Computed values

* SrHg (space group Pm-3m): DFT (r2SCAN) total magnetic moment per atom 0.00 Bohr magnetons per atom
* Zr2S3 (space group P6322): DFT (PBE) total magnetic moment per atom 0.11 Bohr magnetons per atom
* Tl3PS4 (space group P-1): r2SCAN+rVV10 total magnetic moment per atom 0.00 Bohr magnetons per atom
* NaGdBr4 (space group P-1): r2SCAN+rVV10 (remark: the magnetic order is undecided) total magnetic moment per atom 1.17 Bohr magnetons per atom